Simulation summary

Hf3Pb2C2 (R-3m) by DFT (r2SCAN) → theoretical density 12.43 g cm⁻³, energy relative to competing phases 89 meV/atom, E<sub>coh</sub> per atom 6.37 eV atom⁻¹, DOS at E<sub>F</sub> 0.45 per eV per atom
SiAs (silicon arsenide) (P6<sub>3</sub>/mmc, hexagonal) by DFT (r2SCAN) → theoretical density 3.57 g cm⁻³, energy relative to competing phases 17 meV/atom, E<sub>coh</sub> per atom 3.87 eV atom⁻¹ [expt.: SiAs (C2/m): density 3.76 g/cm³]
La<sub>2</sub>Si<sub>2</sub>O<sub>7</sub> (lanthanum disilicate) (P-1, triclinic) by DFT (r2SCAN) → theoretical density 4.91 g cm⁻³, E<sub>coh</sub> per atom 6.80 eV atom⁻¹ [expt.: La2Si2O7 (monoclinic, P21/c): density 4.85 g/cm³]
AuHf3N2 (P63/mmc) by DFT (r2SCAN) → theoretical density 14.59 g cm⁻³, energy relative to competing phases 99 meV/atom, E<sub>coh</sub> per atom 6.74 eV atom⁻¹, DOS at E<sub>F</sub> 0.55 per eV per atom
Cs<sub>2</sub>Zr<sub>27</sub>Bi<sub>18</sub>N<sub>18</sub> (P3m1, trigonal) by DFT (r2SCAN) → theoretical density 7.63 g cm⁻³, energy relative to competing phases 70 meV/atom, E<sub>coh</sub> per atom 5.53 eV atom⁻¹, DOS at E<sub>F</sub> 0.34 per eV per atom
Co15OsAl15B (Cm) by DFT (r2SCAN) → theoretical density 6.86 g cm⁻³, energy relative to competing phases 55 meV/atom, E<sub>coh</sub> per atom 4.81 eV atom⁻¹, DOS at E<sub>F</sub> 0.16 per eV per atom
ZrGeSi (Cmcm, orthorhombic) by DFT (r2SCAN) → theoretical density 6.06 g cm⁻³, energy relative to competing phases 24 meV/atom, E<sub>coh</sub> per atom 5.37 eV atom⁻¹, DOS at E<sub>F</sub> 0.22 per eV per atom
LiSbO<sub>3</sub> (lithium antimonate) (R3c, rhombohedral) by r2SCAN+rVV10 → theoretical density 5.77 g cm⁻³, E<sub>coh</sub> per atom 4.45 eV atom⁻¹
Na<sub>2</sub>Sc<sub>2</sub>Hg<sub>3</sub> (I4/mmm, tetragonal) by r2SCAN+rVV10 → theoretical density 7.26 g cm⁻³, energy relative to competing phases 33 meV/atom, E<sub>coh</sub> per atom 2.19 eV atom⁻¹, DOS at E<sub>F</sub> 0.64 per eV per atom
MnPt<sub>2</sub>Zn<sub>2</sub>Al<sub>2</sub> (R-3m, rhombohedral) by DFT (r2SCAN) → theoretical density 9.79 g cm⁻³, energy relative to competing phases 7 meV/atom, E<sub>coh</sub> per atom 4.24 eV atom⁻¹, DOS at E<sub>F</sub> 0.31 per eV per atom
SnGe<sub>7</sub> (P-43m, cubic) by DFT (r2SCAN) → theoretical density 5.35 g cm⁻³, energy relative to competing phases 35 meV/atom, E<sub>coh</sub> per atom 3.77 eV atom⁻¹
RbNbB<sub>2</sub>O<sub>6</sub> (Pna2<sub>1</sub>, orthorhombic) by DFT (r2SCAN) → theoretical density 3.56 g cm⁻³, energy relative to competing phases -9 meV/atom, E<sub>coh</sub> per atom 6.37 eV atom⁻¹
AgZn<sub>2</sub>AlSe<sub>3</sub>S (Cm, monoclinic) by r2SCAN+rVV10 → theoretical density 4.94 g cm⁻³, energy relative to competing phases 21 meV/atom, E<sub>coh</sub> per atom 3.48 eV atom⁻¹
SiHSeF (Pm, monoclinic) by r2SCAN+rVV10 → theoretical density 2.85 g cm⁻³, energy relative to competing phases 46 meV/atom, E<sub>coh</sub> per atom 3.90 eV atom⁻¹
Ni<sub>2</sub>IrPt<sub>2</sub>AgAu (Cmmm, orthorhombic) by r2SCAN+rVV10 → theoretical density 16.81 g cm⁻³, energy relative to competing phases 76 meV/atom, E<sub>coh</sub> per atom 5.25 eV atom⁻¹, DOS at E<sub>F</sub> 0.66 per eV per atom
Mg<sub>17</sub>Sb<sub>4</sub>Te<sub>11</sub> (Imm2, orthorhombic) by r2SCAN+rVV10 → theoretical density 3.70 g cm⁻³, energy relative to competing phases 40 meV/atom, E<sub>coh</sub> per atom 3.00 eV atom⁻¹
Lu<sub>2</sub>SiO<sub>4</sub>(SO<sub>4</sub>) (I-4m2, tetragonal) by DFT (r2SCAN) → theoretical density 6.37 g cm⁻³, energy relative to competing phases -2 meV/atom, E<sub>coh</sub> per atom 6.21 eV atom⁻¹
CrAs (chromium arsenide) (P6<sub>3</sub>/mmc, hexagonal) by DFT (r2SCAN) → theoretical density 6.31 g cm⁻³, energy relative to competing phases -106 meV/atom, E<sub>coh</sub> per atom 3.58 eV atom⁻¹, DOS at E<sub>F</sub> 0.32 per eV per atom [expt.: CrAs (B31 (MnP type), Pnma): density 6.81 g/cm³]
CsH (cesium hydride) (Pm-3m, cubic) by r2SCAN+rVV10 → theoretical density 4.17 g cm⁻³, energy relative to competing phases -80 meV/atom, E<sub>coh</sub> per atom 1.86 eV atom⁻¹ [expt.: CsH (B1, Fm-3m): density 3.4 g/cm³; CsH (Fm-3m): cohesive energy 1.79 eV per atom (298 K)]
SnO<sub>2</sub> (tin dioxide) (P321, trigonal) by DFT (r2SCAN) → theoretical density 7.01 g cm⁻³, energy relative to competing phases 55 meV/atom, E<sub>coh</sub> per atom 4.79 eV atom⁻¹ [expt.: SnO2 (P42/mnm): density 7 g/cm³ (288 to 298 K), cohesive energy 4.76 eV per atom (heats of formation)]
Ca<sub>5</sub>V<sub>3</sub>O<sub>13</sub> (P6<sub>3</sub>/m, hexagonal) by r2SCAN+U → theoretical density 3.21 g cm⁻³, energy relative to competing phases 9 meV/atom
NbVO5 (P21/m) by r2SCAN+rVV10 → theoretical density 4.46 g cm⁻³, energy relative to competing phases 98 meV/atom, E<sub>coh</sub> per atom 6.35 eV atom⁻¹
KNbN<sub>2</sub> (Pna2<sub>1</sub>, orthorhombic) by DFT (r2SCAN) → theoretical density 3.60 g cm⁻³, energy relative to competing phases -236 meV/atom, E<sub>coh</sub> per atom 5.22 eV atom⁻¹
LiAg<sub>2</sub>VS<sub>4</sub> (I-4, tetragonal) by r2SCAN+rVV10 → theoretical density 3.96 g cm⁻³, energy relative to competing phases 18 meV/atom, E<sub>coh</sub> per atom 3.87 eV atom⁻¹